Calculated properties

r²SCAN with a full core hole gives an O atom (neighbours Ga at 1.83 Å (which has 4 O), Ga at 1.92 Å (4 O), In at 2.28 Å (4 O); 2.8 Å from the defect) at an O vacancy (charge 0; the missing O was bonded to 2 In and 2 Ga; nearest metals In at 1.6 Å, Ga at 2.0 Å, Ga at 2.4 Å, In at 2.6 Å and Zn at 2.9 Å) in amorphous InGaZnO$_{4}$ (a-InGaZnO$_{4}$) (1 eV broadening, energy scale calibrated to ZnO's measured peak) (remark: such values missed their lab check; a learned potential made the glass) an O K-edge XANES onset energy at σ = 0.25 Mb of 531.23 eV, an E$_{centroid}$ (O K-edge XAS, 528–548 eV) of 538.60 eV, a photon energy of the 1st of 3 absorption maxima at the oxygen K edge of 533.4 eV, an O K-edge XAS peak position (peak 2 of 3) of 536.9 eV and an energy of the 3rd of 3 absorption maxima at the oxygen K edge of 540.9 eV.